Simulation summary

Mn3Ni2AgP3 (No. 38); DFT (PBEsol); longest distance from Ag to its first shell of neighbours 2.823 Å
Ag3In3Sn2 (Pmm2), at 2 GPa; DFT (r2SCAN); longest distance from Ag to its first shell of neighbours 3.295 Å; change in volume -3.451 %
Co2Ag2Al3 (No. 8), uniaxial strain ∥ [001]: -1%; DFT (PBE); longest distance from Ag to its first shell of neighbours 3.373 Å; mean transverse strain 0.301 %
BaAg2SnSe4 (No. 23), uniaxial strain ∥ [001]: -3%; DFT (PBE); longest distance from Ag to its first shell of neighbours 2.566 Å; mean transverse strain 0.918 %
AuAg3 (Cmmm), -1.5% uniaxial strain along [001]; DFT (PBE); longest distance from Ag to its first shell of neighbours 2.942 Å; mean transverse strain 0.501 %
MoAg (No. 65); DFT (PBEsol); longest distance from Ag to its first shell of neighbours 2.928 Å
AgCu3In2 (Amm2), -1.2% biaxial strain in the (001) plane; DFT (PBEsol); longest distance from Ag to its first shell of neighbours 3.218 Å; strain normal to the (001) plane 1.610 %
KAg3Se2 (No. 12), biaxial ε∥ = +1.5%, (010) plane; DFT (r2SCAN); longest distance from Ag to its first shell of neighbours 3.191 Å; strain normal to the (010) plane -1.020 %
MoNbAg2Al4 (No. 25); DFT (PBEsol); longest distance from Ag to its first shell of neighbours 2.919 Å
Mo5Ag2 (Fmmm), -1.5% biaxial strain in the (001) plane; DFT (r2SCAN); longest distance from Ag to its first shell of neighbours 3.242 Å; strain normal to the (001) plane 1.283 %
Ag4Cu3Al (No. 25), biaxial ε∥ = +3%, (100) plane; DFT (r2SCAN); longest distance from Ag to its first shell of neighbours 2.921 Å; strain normal to the (100) plane -2.807 %
Ag2Ni3Sn2 (Cm), -3% biaxial strain in the (010) plane; DFT (PBEsol); longest distance from Ag to its first shell of neighbours 3.201 Å; strain normal to the (010) plane 3.679 %
MgAgCu (No. 74); DFT (PBEsol); longest distance from Ag to its first shell of neighbours 3.074 Å
LiAg7O4 (No. 12), biaxial ε∥ = +3%, (100) plane; DFT (PBEsol); longest distance from Ag to its first shell of neighbours 2.067 Å; strain normal to the (100) plane -5.118 %
AuAg12In3 (Pmmm); DFT (r2SCAN); longest distance from Ag to its first shell of neighbours 2.995 Å
CoAu2AgSn4 (No. 10), uniaxial strain ∥ [010]: +1%; DFT (PBEsol); longest distance from Ag to its first shell of neighbours 2.826 Å; mean transverse strain -0.372 %